LAK on r2SCAN geometries predicts that an O atom (bonded to 4 Zn; 3.93 Å from the defect) at an O vacancy (charge +2; the missing O was bonded to 1 Ga and 3 Zn; nearest metals Zn at 2.3 Å, Zn at 2.8 Å, Zn at 3.3 Å, Zn at 3.3 Å and Zn at 3.6 Å) in amorphous ternary oxide containing gallium and zinc in a mole ratio of 1 to 2 (remark: such values missed their lab check; a learned potential made the glass; includes a lasting rearrangement of the glass) has a quadrupole coupling C_Q of ¹⁷O of 3.68 MHz. HSE06 on r2SCAN geometries predicts that an O atom (bonded to 3 Ga; 3.85 Å from the defect) at interstitial H (charge -1; as a hydroxyl; nearest metals Ga at 2.3 Å, Ga at 2.6 Å, Ga at 2.7 Å, Zn at 3.0 Å and Ga at 3.2 Å) in amorphous ternary oxide containing gallium and zinc in a mole ratio of 5 to 1 (remark: such values missed their lab check; a learned potential made the glass; metals trap two of the electrons; includes a lasting rearrangement of the glass) has a quadrupole coupling C_Q of ¹⁷O of 5.42 MHz. r2SCAN meta-GGA gives an O atom (bonded to 1 In and 2 Ga; 2.98 Å from the defect) at interstitial H (charge -1; as H on metal; nearest metals Ga at 1.8 Å, In at 1.9 Å, Ga at 2.2 Å, Ga at 3.2 Å and Ga at 3.3 Å) in a-In–Ga–Zn–O with cation ratio In:Ga:Zn = 1:4:1 (remark: such values missed their lab check; a learned potential made the glass; usually not the lowest form at this charge; includes a lasting rearrangement of the glass) a quadrupole coupling C_Q of ¹⁷O of -5.90 MHz and a field-gradient asymmetry η of 0.75. LAK on r2SCAN geometries gives an O atom (bonded to 1 Ga and 2 Zn; 3.52 Å from the defect) at interstitial H (charge -1; as H on metal; nearest metals Zn at 1.6 Å, Ga at 1.8 Å, Ga at 2.9 Å, Zn at 3.1 Å and Zn at 3.2 Å) in amorphous Ga-Zn oxide (Ga:Zn = 2:1) (remark: such values missed their lab check; a learned potential made the glass; usually not the lowest form at this charge) a quadrupole coupling C_Q of ¹⁷O of 4.10 MHz. r2SCAN with semicore states gives an O atom (bonded to 2 In and 2 Zn at 2.05 to 2.16 Å) in a-In–Ga–Zn–O with cation ratio In:Ga:Zn = 2:1:3 (defect-free quenched configuration #4) (remark: such values missed their lab check; a learned potential made the glass) a quadrupole coupling C_Q of ¹⁷O of 1.34 MHz. LAK on r2SCAN geometries predicts that an O atom (bonded to 2 In and 1 Ga; 3.14 Å from the defect) at interstitial H (charge -1; as a hydroxyl; nearest metals Ga at 2.6 Å, Ga at 2.6 Å, Ga at 2.8 Å, Ga at 2.8 Å and In at 3.0 Å) in amorphous ternary oxide containing indium and gallium in a mole ratio of 1 to 5 (remark: such values missed their lab check; a learned potential made the glass; the structure isn't a minimum in HSE06; metals trap two of the electrons, and in HSE06 such forms are almost never as stable as charge +1; includes a lasting rearrangement of the glass) has a quadrupole coupling C_Q of ¹⁷O of 5.18 MHz. HSE06 on r2SCAN geometries gives an O atom (neighbours Ga at 1.80 Å (which has 4 O), Zn at 1.91 Å (4 O), Zn at 1.91 Å (4 O); 3.32 Å from the defect) at an O vacancy (charge +2; the missing O was bonded to 1 Ga and 2 Zn; nearest metals Zn at 2.5 Å, Zn at 2.5 Å, Ga at 2.8 Å, Ga at 3.1 Å and Ga at 3.4 Å) in amorphous ternary oxide containing gallium and zinc in a mole ratio of 1 to 1 (remark: such values missed their lab check; a learned potential made the glass; includes a lasting rearrangement of the glass) a quadrupole coupling C_Q of ¹⁷O of 5.20 MHz and a field-gradient asymmetry η of 0.51. HSE06 on r2SCAN geometries gives an O atom (bonded to 1 In and 2 Ga; 3.47 Å from the defect) at interstitial H (charge -1; as a hydroxyl; nearest metals Ga at 2.4 Å, Ga at 2.6 Å, In at 2.7 Å, Ga at 2.9 Å and In at 2.9 Å) in amorphous ternary oxide containing indium and gallium in a mole ratio of 1 to 2 (remark: such values missed their lab check; a learned potential made the glass; metals trap two of the electrons, and in HSE06 such forms are almost never as stable as charge +1; includes a lasting rearrangement of the glass) a quadrupole coupling C_Q of ¹⁷O of 6.32 MHz.